Simulation summary

We ran DFT-PBEsol on the V(N)^{0} defect in tetragonal In5 N2 P2 Sb1 [I-4m2] (supercell of 30 atoms) and found that its density of electronic states g(E) within roughly 0.4 eV on either side of the Fermi level is 0.227 states/eV per atom.
We ran DFT (r2SCAN) on a (001)-oriented surface of baryte (barium sulphate) (3.6 Å slab) and found that its surface formation energy is 0.42 J/m2.
We ran hybrid DFT (HSE06) on orthorhombic ordered In0.4Al0.6P0.6As0.4 [Imm2] and found that its atomic volume is 23.4 Å^3/atom.
We ran mBEEF on a neutral F interstitial in Rb2LiCdF6 [Fm-3m] (40-atom cell, from the pure elements) (remark: doubtful: it includes the strain energy of another functional's geometry) and found that its defect formation enthalpy ΔHf is 0.65 eV.
We ran mBEEF on the Ga(In) defect (site 2 of 3) in orthorhombic In5 La3 [Cmcm] (doped with 10% gallium) and found that its density of electronic states g(E) within roughly 0.4 eV on either side of the Fermi level is 0.726 states/eV per atom.
We ran DFT-PBEsol on the Zr(Hf) defect in tetragonal Au4 Hf1 Mn1 [P4/mmm] (sublattice concentration 1/4) and found that its ΔE_sub is -0.02 eV.
When the Sc(Y) defect (6-fold site) in rhombohedral I12 Ru1 Y7 [R-3] (sublattice concentration 1/14) is calculated with DFT-PBEsol (remark: doubtful), the ΔE_sub is 0.40 eV.
We ran N12 on a (10-10)-oriented surface of hexagonal Rh2 Sn1 Y1 [P63/mmc] (11.5 Å slab) and found that its density of electronic states g(E) within roughly 0.2 eV on either side of the Fermi level is 0.737 states/eV per atom.
When monoclinic Hf1 N6 Sc5 [C2/m] is calculated with BEEF-vdW (remark: doubtful: it includes the strain energy of another functional's geometry), the E_form is -1.92 eV per atom.
We ran PET-OMAD-S (machine-learned potential) on monoclinic Ba2 H3 N3 Sr4 [C2/m] and found that its atomic volume is 20.1 Å^3/atom.
When B2 MnPd is calculated with AM05 (remark: not the ground state), the density of electronic states g(E) within roughly 0.4 eV on either side of the Fermi level is 0.592 states/eV per atom, the near-EF spin polarization is -44.65 % and the maximum local spin moment is 3.876 Bohr magnetons. Measurements on MnPd (CuAuI type, P4/mmm) find an ordered moment of 4.4 μB (for Mn, 298 K, neutron diffraction).
When a (010) thin film of Si4 Sr5 (thickness ≈ 7 Å, Ca substituted for the outermost Sr) is calculated with DFT (r2SCAN), the density of electronic states g(E) within roughly 0.2 eV on either side of the Fermi level is 0.589 states/eV per atom.